Computed values

crystal, theory, entrance-channel well depth [kJ mol⁻¹], energy barrier of the insertion reaction [kJ mol⁻¹], ΔE_r [kJ mol⁻¹]
insertion of Al(CH3) into the ClH2Si–Br bond, CCSD(T) at the basis limit, 10.34, 17.13, -186.62
oxidative addition of the H3Si–SH bond to Al(CH3), "OrbMol (a learned potential, on PBE0 structures)", 15.63, 48.60, -169.04